According to PBE+D3(BJ), ordered Sn0.5Si0.5O2 in I41/amd has a calculated band-gap energy of 1.93 eV.
At the PW91 level, AlSiTi in Fdd2 shows a calculated band-gap energy of 0.00 eV.
At the GGA-PBEsol level, the (001) surface plane of SrSi2 (strontium disilicide) in P4332 (9.7 Å thick) shows an electron work function of 3.61 eV.
According to GGA-PBE, the (001) surface plane of pyrite-type palladium diantimonide (6.6 Å thick) has a mean NN distance of 2.601 angstrom, a slab thickness between the outermost nuclei of 4.434 angstrom and a minimum distance between any two atoms of 2.596 angstrom.
At the HSE level, the (110) surface plane of tiemannite (mercury(II) selenide) (8.7 Å thick) shows a calculated Eg^dir of 1.311 eV. When bulk HgSe (F-43m) is measured, the band gap is 0.0 eV (zero-gap material).
According to AM05, the (100) surface of Ba2CaB2O6 in C2/m (4.2 Å film) (remark: doubtful: it includes the strain energy of another functional's geometry) has a surface formation energy of 1.02 J/m2.
At the MACE-MPA-0 (machine-learned potential) level, MgS2Se2Zn3 in P3m1 shows a V/N of 22.8 Å3/atom.
At the r²SCAN level, GaIn3P2Sb2 in Cmm2 shows a V/N of 28.7 Å3/atom.
At the GGA-PBE level, ordered Mo0.75W0.25O3 in Im-3m (remark: doubtful: the cell and its end members may not have kept one structure) shows an energy of mixing ΔE_mix (reference states: WO3 and MoO3, both in space group Pm-3m) of 1.237 meV per atom.
According to GGA-PBE, the (100) surface plane of ordered Sc0.6Al0.4N in C2/m (4.4 Å thick) (remark: doubtful: it includes the strain energy of another functional's geometry) has a surface formation energy of 3.17 J/m2.
At the HSE06@PBE level, the (11-20) surface plane of ordered In0.5Al0.5N in R3m (8.3 Å thick) shows a calculated band-gap energy of 1.83 eV. As measured, In0.5Al0.5N (alloy, wurtzite, P63mc) has an optical gap of 2.56 eV (film, sputtered on sapphire, degenerate n-type 10^20-10^21 cm-3, Burstein-Moss shifted).
At the PET-OMAD-S (machine-learned potential) level, neutral W on the Mo site (site 2 of 3) in Mo3S4Te4W in P3m1 (36-atom supercell, referenced to the pure elements) (remark: doubtful: it includes the strain energy of another functional's geometry) shows a defect formation energy of 0.20 eV.
According to LDA, an I atom occupying a Se lattice site in SSeZr in P-6m2 (sublattice concentration 1/8) (remark: doubtful: it includes the strain energy of another functional's geometry) has an energy of substitution of -0.68 eV.
At the r²SCAN level, Si5Ge2Sn3 in Cm shows a DOS near EF (about ±0.4 eV) of 0.072 states/eV per atom.
According to GGA-PBEsol, the (010) surface plane of ordered Ge0.5Si0.5O2 in Pc (5.1 Å thick) has a mean NN distance of 1.652 angstrom, a slab thickness between the outermost nuclei of 2.841 angstrom and a minimum distance between any two atoms of 1.613 angstrom.
At the PET-OMat-S (machine-learned potential) level, Ag2Cd in Immm shows a formation energy from the elements of -0.06 eV atom⁻¹.
According to GGA-PBE, a neutral Ti-on-Sr antisite (site 1 of 2) in BaSr2Ti2SnO9 in P3m1 (30-atom cell, from the pure elements) has a defect formation energy of 2.74 eV.
According to LDA, a neutral O monovacancy (3-fold site) in HfO6SnSr2 in C2/m (30-atom supercell, referenced to the pure elements) has a defect formation energy of 5.17 eV.
According to GGA-PBEsol, Ge2HfN8Si3 in Pm has a total (electronic + ionic) dielectric constant of 11.5.
At the PBE+D3(BJ) level, a S atom occupying a Se lattice site (3-fold site) in Bi3SeTe2 in P3m1 (12.5% S-doped) shows a cell length a of 4.349 angstrom, a unit cell dimension c of 23.23 angstrom, an average bond length at the dopant site (3 nearest neighbors) of 2.812 angstrom and a volumetric strain based on volume per atom of -0.515 %.
At the r²SCAN level, the (11-20) surface plane of PbSeSnTe in R3m (8.8 Å thick) shows a calculated band-gap energy of 0.96 eV.
According to SevenNet-l3i5 (machine-learned potential), AlGa2In2P5 in Cm has a bulk modulus B0 of 64 GPa.
At the GGA-PBE level, the (100) surface plane of CGe5 in Imm2 (3.8 Å thick) shows a calculated band-gap energy of 0.74 eV.
According to PET-OMAD-S (machine-learned potential), Nb2C (niobium hemicarbide) in P-3m1 has a V/N of 13.8 Å3/atom.
At the vdW-DF-cx level, the (100) surface of PtPdSi2 in Pmn21 (3.6 Å film) (remark: doubtful: it includes the strain energy of another functional's geometry) shows a surface formation energy of 1.62 J/m2.
At the LDA level, a 2D form of BAs (boron monoarsenide) in Fmm2 (2-layer) (remark: doubtful: the cell's symmetry or starting geometry may have kept it from a lower structure) shows a calculated Eg^dir of 0.619 eV. Experiment gives bulk BAs (F-43m) a smallest direct gap of 4.12 eV (298 K, ellipsometry).
At the PBE0@PBE level, the (11-20) surface of GaAlSb2 in P3m1 (11.0 Å film) shows an electron affinity (EA) of 3.43 eV.
According to HSE, the (110) surface of K2BrI in P4/mmm (14.8 Å film) has an electron affinity (EA) of 1.68 eV.
At the B3LYP level, an O atom occupying a N lattice site (site 2 of 4) in α-trisilicon tetranitride in P31c (sublattice concentration 1/16) (remark: doubtful) shows a total spin magnetic moment of the cell of 0.000 μB and a max. atomic spin moment ms of 0.000 μB.
According to GGA-PBEsol, MgO (magnesium monoxide) in F-43m has a cell length a of 4.572 angstrom, a ρ of 2.802 g/cm³, a mean NN distance of 1.980 angstrom and a Mg–neighbour distance averaged over the 4 closest atoms of 1.980 angstrom. Experimentally, MgO (Fm-3m) has a density of 3.58 g/cm³ (Irtran 5).
According to GGA-PBE, a neutral C vacancy in Si3CGe2 in I-4m2 (30-atom cell) has a DOS near EF (about ±0.4 eV) of 0.198 states/eV per atom.
According to GGA-PBEsol, the (11-20) surface of MgZnO2 in P3m1 (9.8 Å film) has a mean NN distance of 1.928 angstrom, a slab thickness between the outermost nuclei of 8.237 angstrom and a minimum distance between any two atoms of 1.868 angstrom.